First-principles data

## near-interface O vacancy in HfO2/Ge(001), 0.2 Å into the amorphous HfO2 from interface 2, the lower (001) face of Ge against HfO2, at a site bonded to 2 Ge + 1 Hf
HSE results
remark: one site in one model; this method missed its lab check
isotropic Ge-73 hyperfine coupling of the atom with the most spin (charge state -1): -301.3 MHz